Task: estimate the r2SCAN meta-GGA result for Zr<sub>3</sub>ON (R3c) (no spin).
Answer: heat of formation -1.95 eV/atom

Q: What does r2SCAN meta-GGA give for Ba6Sc2Al4O15 (P2/c)?
A: The ε<sub>s</sub> is 17.6.

Task: estimate the r2SCAN meta-GGA result for FeAg<sub>7</sub>K<sub>24</sub>F<sub>48</sub> (P-1) (remark: the magnetic order is undecided).
Answer: net magnetization 0.11 μB/atom

Task: estimate the HSE06 hybrid DFT result for Ti<sub>3</sub>Zr<sub>2</sub>Pb<sub>4</sub>BaO<sub>15</sub> (Pm).
Answer: heat of formation -2.60 eV/atom

Q: What does DD-RSH-CAM with spin-orbit coupling give for ordered CdTe<sub>0.5</sub>Se<sub>0.25</sub>S<sub>0.25</sub> (I-42m)?
A: The theoretical energy by which the lowest direct gap exceeds the band gap with the DD-RSH-CAM functional is 0.00 eV.

Q: What does r2SCAN+rVV10 give for L12 CuPt<sub>3</sub>?
A: The mean atomic volume is 14.2 A^3/atom.

Q: What does r2SCAN meta-GGA give for Al<sub>2</sub>CoZr<sub>6</sub> (P-62m)?
A: The mean atomic volume is 20.2 A^3/atom.

Q: What does a fit to the RPA's screening (on r2SCAN's bands) give for Sn<sub>2</sub>InNa (P2<sub>1</sub>2<sub>1</sub>2<sub>1</sub>)?
A: The inverse screening radius is 1.08 Å⁻¹.

Task: estimate the r2SCAN+U result for Fe<sub>5</sub>La<sub>3</sub>O<sub>12</sub> garnet.
Answer: density 5.66 g/cm³ and energy above the convex hull of competing phases 17 meV per atom

Task: estimate the the study of adsorption in HSE06 (starting from r2SCAN's structures) result for the (110) surface of PrIr2Zn9 (I41/amd).
Answer: HSE06 adsorption energy of OH -0.93 eV, E<sub>ads</sub>(Cl) from HSE06 -1.74 eV and ΔE<sub>ads</sub>(Cl) − ΔE<sub>ads</sub>(OH) (HSE06) -0.818 eV

Task: estimate the B3LYP result for ordered Mg<sub>0.4375</sub>Hg<sub>0.5</sub>Cd<sub>0.0625</sub>O (C2/m).
Answer: theoretical E<sub>g</sub> 3.51 eV

Q: What does r2SCAN meta-GGA give for a neutral manganese vacancy (V<sub>Mn</sub>) in Al<sub>2</sub>GaMn (I4/mmm) (Mn-rich)?
A: The E<sub>form</sub> is 1.20 eV.

Task: estimate the r2SCAN meta-GGA result for MoRu3 (P-6m2).
Answer: density 11.82 g/cm³, energy above the convex hull of competing phases 108 meV per atom, cohesive energy 6.07 eV/atom and density of states at the Fermi level 0.97 per eV per atom

Q: What does r2SCAN meta-GGA give for AgZr<sub>3</sub>N (Cmcm)?
A: The shear elastic modulus is 65 GPa and the E-modulus is 169 GPa.

Task: estimate the r2SCAN meta-GGA result for Cd<sub>4</sub>NaAs<sub>3</sub> (R-3m).
Answer: bulk modulus B 41 GPa

Task: estimate the HSEsol result for ordered GeTe<sub>0.25</sub>Se<sub>0.75</sub> (Pmn2<sub>1</sub>).
Answer: theoretical min. direct gap 0.78 eV, theoretical band gap with SOC 0.67 eV, density 5.80 g/cm³ and energy above the convex hull of competing phases 61 meV per atom

Task: estimate the r2SCAN meta-GGA result for the (010) surface of ScGa2 (Cmmm).
Answer: ΔE<sub>ads</sub> of undissociated H<sub>2</sub>O at the r²SCAN level -0.87 eV

Task: estimate the r2SCAN meta-GGA result for Mo<sub>15</sub>S<sub>19</sub> (P6<sub>3</sub>/m).
Answer: density 4.81 g/cm³, energy above the convex hull of competing phases 73 meV per atom, cohesive energy 4.88 eV/atom and density of states at the Fermi level 0.52 per eV per atom

Q: What does r2SCAN+rVV10 give for IrBa<sub>6</sub>O<sub>2</sub> (C2/c)?
A: The density is 4.54 g/cm³, the energy above the convex hull of competing phases is 83 meV per atom, the cohesive energy is 4.24 eV/atom and the density of states at the Fermi level is 0.46 per eV per atom.

Task: estimate the G₀W₀@r2SCAN result for In<sub>3</sub>PTe<sub>3</sub> (Pmn2<sub>1</sub>) (start: r²SCAN).
Answer: smallest direct energy gap from single-shot GW with r²SCAN orbitals and eigenvalues 0.69 eV and minimum direct gap minus fundamental gap from G0W0 on top of r2SCAN 0.00 eV

Task: estimate the B3LYP result for Ba7ZnW8O32 (P1) (no spin).
Answer: mean atomic volume 17.2 A^3/atom

Task: estimate the r2SCAN+rVV10 result for Sc<sub>2</sub>GeS (I4<sub>1</sub>/amd).
Answer: bulk modulus B 92 GPa

Q: What does r2SCAN meta-GGA give for GaHg<sub>2</sub>CuSe<sub>4</sub> (I-4)?
A: The shear elastic modulus is 21 GPa and the E-modulus is 55 GPa.

Q: What does r2SCAN meta-GGA give for Hf5Rh2In4 (Pbam)?
A: The density is 11.76 g/cm³, the energy above the convex hull of competing phases is -29 meV per atom, the cohesive energy is 5.34 eV/atom and the density of states at the Fermi level is 0.24 per eV per atom.

Task: estimate the r2SCAN+rVV10 result for RuFeCa<sub>2</sub>B<sub>2</sub> (P-4m2).
Answer: heat of formation -0.24 eV/atom

Task: estimate the r2SCAN meta-GGA result for the (211) surface of SnAlAgSe<sub>4</sub> (I-4).
Answer: surface formation energy 0.47 J m-2

Task: estimate the an optimally tuned hybrid (PBE-based) result for Cu<sub>2</sub>Ba<sub>2</sub>S<sub>3</sub> (C2/m).
Answer: tuned short-range Fock exchange fraction α 32.2 % and second central moment of the Wannier function used in the tuning procedure 2.62 Å²

Q: What does r2SCAN meta-GGA give for the (310) surface of TaZr<sub>3</sub>N<sub>2</sub> (Cmcm)?
A: The surface formation energy is 2.19 J m-2.

Task: estimate the r2SCAN meta-GGA result for the (105) surface of PbY2O2 (I4/mmm).
Answer: workfunction 3.43 eV

Task: estimate the r2SCAN meta-GGA result for a neutral manganese vacancy (V<sub>Mn</sub>) in Pt<sub>5</sub>Mn<sub>3</sub> (Cmmm) (Mn-rich).
Answer: E<sub>form</sub> 2.70 eV

Q: What does r2SCAN+rVV10 give for KSbO<sub>2</sub> (C2/c)?
A: The mean atomic volume is 18.1 A^3/atom.

Task: estimate the r2SCAN+rVV10 result for AuGe<sub>2</sub>As<sub>3</sub> (Cc).
Answer: shear elastic modulus 30 GPa and E-modulus 79 GPa